| Formula | Symmetry | Theory | Normalized volume derivative of the magnetic moment, (V/M)(dM/dV) | Bulk modulus [GPa] |
|---|---|---|---|---|
| EuH3Pd | Pm-3m | r2SCAN meta-GGA | 0.00 | 95.3 |
| AlTi3Zn2 | P4/mmm | r2SCAN meta-GGA | 1.11 | 115 |
| eta-NV3Zr3 | - | r2SCAN meta-GGA | 6.11 | 132 |
| BGe3V5 | P6_3/mcm | r2SCAN meta-GGA | 15.2 | 134 |
| CoIrLa | C2/m | r2SCAN meta-GGA | 1.23 | 126 |
| Ge3Mn5 | P6_3/mcm | r2SCAN meta-GGA | 0.86 | 105 |
| FeRh4In3 | P4/mmm | r2SCAN meta-GGA | 0.44 | 179 |
| Mg2FeRuGe2 | Ibam | r2SCAN meta-GGA | 0.70 | 95.5 |